Computed values

AlN, vacant Al site complexed with Zn on the Al site, charge -1, spin 3/2, about Cs symmetry, nucleus: N with 2 Al at 1.83 to 1.84 Å and 1 Zn at 1.97 Å, with the most spin by hybrid DFT (HSE06) -> nitrogen-14 hyperfine interaction tensor eigenvalue closest to zero -1.03 MHz, intermediate-magnitude principal value of the ¹⁴N hyperfine tensor -1.51 MHz, ¹⁴N HFC tensor principal value of greatest magnitude 34.4 MHz, core spin-polarisation contribution to the ¹⁴N Fermi contact term -12.1 MHz